Computed values

DFT-PBEsol predicts that Co₆NbW (space group P6̄m2) (ferromagnetic (0001) planes stacked antiferromagnetically) has a magnetic moment of 0.00 μ_B/atom.

r²SCAN+rVV10 predicts that Cl₃Mn (space group P3₂12) (remark: not the ground state) has a magnetic moment of 1.00 μ_B/atom.